Calculations on the recoil ejection of AlCl from the surface of surface obtained by adding 10.9 Cl atoms per nm² to bare Al(111) (kick along the outward normal to the group fragment of 1 Al and 1 Cl as a whole with ligands that it shared with its neighbours, which has 7 Al-Al and 1 Cl-Al bonds to the surface and whose Al lies 5.66 Å below the highest atom, 0.83 nm² cell at 0 K, one trajectory after a recoil of 3.125 eV) with r2SCAN molecular dynamics yield a force pulling the fragment of 1 Al and 1 Cl back (at 192.46 fs) of 0.34 eV/Å, a force pulling the fragment of 1 Al and 1 Cl back (at 254.79 fs) of -0.03 eV/Å, a force pulling the fragment of 1 Al and 1 Cl back (at 317.13 fs) of -0.14 eV/Å, a force pulling the fragment of 1 Al and 1 Cl back (at 367.77 fs) of -0.03 eV/Å, a force pulling the fragment of 1 Al and 1 Cl back (at 418.42 fs) of 0.02 eV/Å and a force pulling the fragment of 1 Al and 1 Cl back (at 472.96 fs) of -0.01 eV/Å.